{"formula": "H2O2(a) → OOH(a) + H(a) on Ir(111) precovered with 1.9 hexafluoroacetylacetonato ligands/nm²", "case": "1.61 nm² cell, hfac: hexafluoroacetylacetonate", "xc": "optB88-vdW//rev-vdW-DF2", "remark": "the same calculation in rev-vdW-DF2 missed its lab check on clean surfaces' barriers; an adsorbed state may be short-lived; the barrier may be far too high, as the path may not begin at the reactant's lowest pose; only an estimate, as no saddle converged; a reactant or product has no intact minimum; further bonds break past the saddle", "activation barrier from the adsorbed reactant [eV]": 0.71}
{"formula": "the reaction chd* → cyclo[CH2CHCHCHCHCH]* + H* on Ru(0001) precovered with 5.9 CH3 per nm²", "case": "1.02 nm² cell, chd: 1,3-cyclohexadiene", "xc": "optB88-vdW//rev-vdW-DF2", "remark": "the same calculation in rev-vdW-DF2 missed its lab check on clean surfaces' barriers", "activation barrier from the adsorbed reactant [eV]": 0.36, "energy of the transition state less that on the clean surface, both relative to the gas [eV]": 1.20}